{"compound": "Sc-doped InGaZnO4 (R3m, 25% of In sites substituted, 3.1×10²¹ cm⁻³)", "system": "layered Ga/Zn ordering, periodically repeated neutral impurities, r2SCAN lattice of the pure host crystal, spin-orbit coupling not included", "method": "HSE06 on r2SCAN geometries", "remark": "this method missed its lab check", "theoretical doping-induced band gap change between the host-like band edges [eV]": 0.280}
{"compound": "reaction AlH2(iPr-amd)* → AlH2* + iPr-amd* on Al-terminated θ-CuAl2(001)", "system": "iPr-amd: N,N'-diisopropylacetamidinate", "method": "r2SCAN+rVV10//rev-vdW-DF2", "remark": "this method puts whole depositions too far uphill", "surface reaction energy ΔE, each adsorbate in its own cell [eV]": 0.35}
{"compound": "wurtzite GaN alloyed with La at 8.33% of the cation sites", "system": "(0001) film, +3% biaxial strain, one Ga44La4N48 SQS", "method": "r2SCAN", "remark": "the same calculation in r2SCAN+rVV10 missed its lab check", "ordinary component of the high-frequency dielectric tensor, E ⊥ c": 6.08, "out-of-plane optical dielectric constant (parallel to c)": 5.99}
{"compound": "an extra Cu atom in amorphous Zn2SiO4", "system": "Fermi level at mid-gap", "method": "HSE06 on r2SCAN geometries", "remark": "not checked against measurements; a learned potential made the glass", "preferred charge state [e]": 2}
{"compound": "cubic TiN (titanium nitride)", "space_group": "Fm-3m, No. 225", "system": "one I atom captured by the Ti monovacancy, I adjacent to 6 N and 4 Ti, including the cost of creating the Ti vacancy, relative to gas-phase I2 and pure titanium", "method": "PBEsol on rescaled r2SCAN geometries", "remark": "not checked against measurements", "solution energy E_sol excluding zero-point energy [eV]": 12.78, "ΔE_sol (with r2SCAN ZPE correction) [eV]": 12.81}
{"compound": "bulk CaF2", "space_group": "Fm-3m", "system": "etch reaction CaF2(s) + Hacac(g) → CaF(acac)(g) + HF(g)", "method": "rev-vdW-DF2//r2SCAN+rVV10", "remark": "only r2SCAN+rVV10 has a lab check's verdict", "overall reaction energy, normalised to the number of atoms removed [eV]": 3.61}
{"compound": "dissociative ionization of gaseous AlH3(C2H4) by electron impact to give AlH3 + C2H4⁺ + 2 e⁻", "method": "ωB97M-V//ωB97X-D3(BJ)", "remark": "not checked against measurements", "thermodynamic energy threshold E_thr at 0 K [eV]": 10.67}
{"compound": "Hf0.5Zr0.5O2:Sr (6.25 cat%) in the monoclinic P21/c phase with compensating V_O on 3.12% of sites", "system": "0 GPa, Hf15Zr15Sr2O62 quasirandom supercell, single configuration", "method": "LDA", "average low-frequency dielectric constant at constant strain": 18.4, "lowest principal clamped static permittivity ε^S": 15.3, "intermediate principal low-frequency dielectric constant at constant strain, ionic plus electronic": 19.4, "highest principal component of the static clamped-strain permittivity": 20.4}
{"compound": "amorphous SiO2 with 4.1 OH per nm²", "system": "I atom (in H2ISi; bonded to Si; accepting an H bond from O) of the adsorbed product of the step O-H* + SiH2I2 → O-SiH2I* + HI, coverage 0.69 per nm²", "method": "HSE06 ΔSCF on r2SCAN+rVV10 geometries", "remark": "not checked against measurements; one small patch, and a learned potential made the glass; the surface is metastable, as it has a lower form; the product may have lower forms", "ΔBE(I 3d5/2) vs. I bonded to Si in SiH2I2(g) [eV]": -0.30}
{"compound": "wurtzite BeO", "space_group": "P63mc", "system": "F on O's site", "method": "DD-RSH-CAM", "remark": "the carriers may be the host's own; a further charge may be stable; this method missed its lab check", "maximum stable charge state [e]": 1, "minimum stable charge state [e]": -1}
{"compound": "Ru(0001) B step with a triangular microfacet, Cu at every third edge position and a single Ru adatom at it", "method": "transition-state theory on r2SCAN+rVV10 with PBEsol's prefactor", "remark": "this method missed its lab check on barriers; the program warned about an electronic state; functionals disagree on its spin; the slab's magnetism may be an artefact; the added element's arrangement is assumed", "terrace diffusion hop rate per path at 25 °C [s⁻¹]": 220, "terrace diffusion hop rate per path at 100 °C [s⁻¹]": 25000, "terrace diffusion hop rate per path at 250 °C [s⁻¹]": 5.3e+06, "terrace diffusion hop rate per path at 400 °C [s⁻¹]": 1e+08}
{"compound": "gaseous SeCl(NHMe)", "system": "name: chloro(methylamido)selenium", "method": "CCSD(T)//ωB97X-D3(BJ)", "remark": "not checked against measurements", "ionization energy without geometry relaxation [eV]": 8.96, "adiabatic ionisation potential (AIP) [eV]": 8.49, "adiabatic electron affinity (optimised anion fragmented but still loosely held together) [eV]": 1.84, "VDE of the anionic complex of weakly interacting fragments [eV]": 4.13}
{"compound": "*RhCl(PF3)2 → *Rh(PF3)2 + *Cl on Rh(111) predosed with silicon to 10.2 atoms nm⁻²", "system": "in-plane cell area 1.57 nm²", "method": "harmonic transition-state theory on rev-vdW-DF2", "remark": "this method missed its lab check on clean surfaces' barriers; an adsorbed state may be short-lived; it may split as it lands; no saddle, as the path falls straight to the products; may be too fast, as any rise to the separated fragments isn't counted", "log10(kf/s⁻¹) at 200 °C": 10.0, "log10(kf/s⁻¹) at 300 °C": 10.4, "log10(kf/s⁻¹) at 400 °C": 10.7}
{"compound": "Cu(111) with a single adatom", "system": "reaction Cu* + 2 HCl(g) + TMEDA(g) → CuCl2(TMEDA)(g) + H2(g) (TMEDA = tetramethylethylenediamine) at the added Cu atom (originally bonded to 3 Cu), surface area of 1.37 nm² per cell", "method": "RPBE//r2SCAN+rVV10", "remark": "not checked against measurements", "overall reaction energy, normalised to the number of atoms removed [eV]": -0.68}
{"compound": "transition state of the gas-phase oxygen transfer Ir(acac)(CO) + N2O → IrO(acac)(CO) + N2", "system": "singlet path; acac: acetylacetonate", "method": "ωB97X-D3(BJ)", "N···O separation in the bond undergoing cleavage [angstrom]": 1.69, "breaking-bond N-O MBO": 0.45, "bond-forming Ir···O distance [angstrom]": 2.01, "Mayer bond order (MBO) of the Ir–O bond being formed": 0.98}
{"compound": "H2(a) → 2 H(a) over Mo(110) predosed with Br to 6.2 atoms/nm²", "system": "in-plane cell area 1.12 nm²", "method": "optB88-vdW//rev-vdW-DF2", "remark": "the same calculation in rev-vdW-DF2 missed its lab check on clean surfaces' barriers", "energy barrier for the surface reaction from the adsorbed initial state [eV]": 0.09, "reverse barrier height, Eb,rev, from products at infinite separation on the surface [eV]": 0.98, "energy of the activated complex relative to the reactant in the gas phase [eV]": -0.18, "TS energy shift, covered minus clean surface, gas-referenced [eV]": 0.08}
{"compound": "amorphous InGaZnO4 (cooled at 3 K/ps)", "system": "O atom (bonded to 2 In, 1 Ga and 1 Zn at 1.85 to 2.26 Å), defect-free, quenched sample 1", "method": "LAK on r2SCAN geometries", "remark": "such values missed their lab check; a learned potential made the glass", "¹⁷O C_Q [MHz]": -3.66}
{"compound": "cubic ZnTe (zinc telluride)", "space_group": "F-43m, No. 216", "system": "Te-site Se at the (111) ISF, net charge 0 e", "method": "PBEsol on r2SCAN geometries", "remark": "not checked against measurements", "segregation energy at the site closest to the fault plane (negative = bound) [eV]": 0.011, "E_seg at the most stable site near the fault, negative for binding [eV]": 0.005}
{"compound": "the gas-phase dissociation SnF(NH2)3 → SnF(NH2)2 + NH2", "method": "r2SCAN-D4//ωB97X-D3(BJ)", "remark": "not checked against measurements", "D_0 [eV]": 2.77}
{"compound": "F_Si in δ-Ni2Si(100) (Ni termination, depth 3.5 Å)", "system": "indexed with b < a < c", "method": "RPBE on rescaled rev-vdW-DF2 geometries", "remark": "the same calculation in rev-vdW-DF2 missed its lab check on pure metals; the clean slab may be magnetic", "substitution energy of F for Si (F referenced to gas-phase HF minus ½ H2, Si to solid Si) [eV]": 4.14}
{"compound": "monolayer Ga2S3 in the α-In2Se3 structure", "system": "at -1% biaxial strain, in a form with sixfold metals and the middle anion centred (AbCaB), on the polar form's lattice", "method": "r2SCAN", "remark": "not checked against measurements", "total energy referenced to the polar state [meV per 5-atom cell]": 441.80}
{"compound": "gaseous Ga(NMe3)H3", "system": "from the crystal with space group R3", "method": "rev-vdW-DF2", "dipole moment [D]": 4.63, "lowest normal-mode frequency (harmonic) [cm^-1]": 129, "average Ga–N bond length [angstrom]": 2.156}
{"compound": "wurtzite AlN co-doped with Ca (25% of cation sites) and Zr (25% of cation sites)", "system": "zero external stress, single Al24Ca12Zr12N48 SQS cell, concerted ferroelectric switching via layered hexagonal geometry", "method": "r2SCAN+rVV10", "mean anion–cation relative displacement [angstrom]": 0.968, "path-averaged effective charge of an anion [e]": -3.09}
{"compound": "gas-phase dissociative electron attachment e⁻ + Ta(NtBu)(NMe2)2 → Ta(NMe2)2⁻ + NtBu", "method": "ωB97M-V//ωB97X-D3(BJ)", "remark": "not checked against measurements", "thermodynamic energy threshold E_thr at 0 K [eV]": 5.73}
{"compound": "Si4O5N2/Si(001) interface", "system": "O atom (bonded to 2 Si at 1.62 to 1.64 Å with an angle of 131°; 0.2 Å from the defect's centre; 3.2 Å into the amorphous Si4O5N2 from the interface) at an N vacancy (charge -1; 3.0 Å into the amorphous Si4O5N2 from the interface) in a stack", "method": "PBEsol ΔSCF on HSE06 geometries", "remark": "atoms' shifts narrowly missed their lab check; one small model of the interface; atoms move off their sites", "O 1s chemical shift relative to the same atom in the absence of the defect [eV]": 0.03, "initial-state contribution to the O 1s core-level shift relative to the same atom without the defect [eV]": -0.18, "contribution of final-state screening to the oxygen 1s XPS shift compared with the same atom without the defect [eV]": 0.21}
{"compound": "pair of neutral S and Sr atoms in vacuum", "system": "for the lowest-energy unrestricted determinant found", "method": "scalar-relativistic r2SCAN", "S² expectation value at an internuclear distance of 0.5 Å": 2.01, "S² expectation value at an internuclear distance of 0.6 Å": 2.01, "S² expectation value at an internuclear distance of 0.7 Å": 2.01, "S² expectation value at an internuclear distance of 0.8 Å": 2.00, "S² expectation value at an internuclear distance of 0.9 Å": 2.00, "S² expectation value at an internuclear distance of 1 Å": 2.00}
{"compound": "single Mg impurity atom in fluorosilicate glass (FSG) (SiOF) with 7% F", "system": "εF = Eg/2, referenced to the VBM", "method": "DD-PBE0 on r2SCAN geometries", "remark": "not checked against measurements; the glass is a bond-switching model", "preferred charge state [e]": 2}
{"compound": "Pd3Pb", "space_group": "Pm-3m", "system": "r2SCAN structure", "method": "PBEsol + Boltzmann transport with a constant relaxation time", "remark": "the same calculation in r2SCAN missed its lab check on Hall coefficients for a constant mean free path", "initial slope dρ_H/dB of the ordinary Hall resistivity at 295 K (negative if electron-like) [×10⁻¹⁰ m³/C]": 53.3}
{"compound": "YAG (YAG)", "space_group": "Ia-3d, No. 230", "system": "substitutional B on the O site", "method": "r2SCAN", "remark": "this charge state isn't settled", "QTAIM charge of the B atom with the defect in the +5 charge state [e]": 2.41, "QTAIM charge of the B atom with the defect in the +3 charge state [e]": 1.04, "QTAIM charge of the B atom with the defect in the +2 charge state [e]": 0.19, "QTAIM charge of the B atom with the defect in the 0 charge state [e]": -1.23, "QTAIM charge of the B atom with the defect in the -1 charge state [e]": -1.92, "QTAIM charge of the B atom with the defect in the -2 charge state [e]": -2.33}
{"compound": "H-passivated Si0.5Ge0.5(001)-2×1, except at the reaction site", "system": "reaction SiHCl3(g) → SiHCl2* + Cl* (dissociative adsorption) at the two atoms of one dimer (bare Si and bare Si), A = 2.46 nm² per surface cell", "method": "rev-vdW-DF2//r2SCAN+rVV10", "remark": "r2SCAN+rVV10 missed its lab check on barriers; one random arrangement of the alloy", "activation energy from the adsorbed state [eV]": 0.28, "saddle-point energy relative to the separated reactants [eV]": -0.12, "Ea,rev [eV]": 2.10, "Ea,overall (largest energy increase from any state to a later one) [eV]": 0.28}
{"compound": "a-In–Ga–Zn–O with cation ratio In:Ga:Zn = 1:4:1", "system": "O atom (bonded to 1 In, 1 Ga and 1 Zn; 2.84 Å from the defect) at an O vacancy holding one H (charge +1; as H on metal; the missing O was bonded to 1 In and 2 Ga; nearest metals Zn at 2.0 Å, In at 2.3 Å, Ga at 2.7 Å, Ga at 3.1 Å and Ga at 3.4 Å)", "method": "HSE06 on r2SCAN geometries", "remark": "such values missed their lab check; a learned potential made the glass; includes a lasting rearrangement of the glass; the sign means little, as η is near 1", "¹⁷O C_Q [MHz]": 4.77}
{"compound": "gas-phase dissociative attachment (e + Ru(NH2)3 → NH2 + Ru(NH2)2⁻)", "method": "B2GP-PLYP-D3(BJ)//ωB97X-D3(BJ)", "remark": "not checked against measurements; a structure keeps a stray imaginary mode", "thermodynamic energy threshold E_thr at 0 K [eV]": 2.18}